CuRhTe2 (P-3m1), (01-12) face by DFT-r2SCAN => workfunction 4.69 eV
Tb2InGe2 (P4/mbm), (210) face by DFT-r2SCAN => workfunction 3.94 eV
Au2Bi3 (P63/mmc), (0001) face by r2SCAN+rVV10 => workfunction 4.26 eV
BaAgP3 (R-3m), (10-11) face by DFT (LDA) => workfunction 4.26 eV
OsO2 (P42/mnm), (210) surface by DFT-r2SCAN => workfunction 5.65 eV
Hf2IrAl3 (P21/m), (101) face by DFT-r2SCAN => workfunction 4.27 eV
BaThFe6Ir2Sb24 (R-3), (10-11) face, NSP calculation by DFT-r2SCAN => workfunction 4.31 eV
MgAuGa (Pnma), (210) face by DFT-r2SCAN => workfunction 4.15 eV
K2InGaSn4 (P212121), (001) surface by r2SCAN+rVV10 => workfunction 2.96 eV
HfNb5 (P-3m1), (10-12) surface by r2SCAN+rVV10 => workfunction 4.60 eV
SnSb2 (Cmmm), (510) surface by r2SCAN+rVV10 => workfunction 4.24 eV
PaOs3B (Pm-3m), (111) face by DFT-r2SCAN => workfunction 4.74 eV
La2AlO4 (I4/mmm), (102) surface by DFT-r2SCAN => workfunction 2.60 eV
CsCuScTe3 (Cmcm), (011) face by r2SCAN+rVV10 => workfunction 5.14 eV
TiTa4N6 (P6322), (11-22) face by DFT-r2SCAN => workfunction 4.20 eV
HgTe3 (Im-3m), (211) face by r2SCAN+rVV10 => workfunction 4.77 eV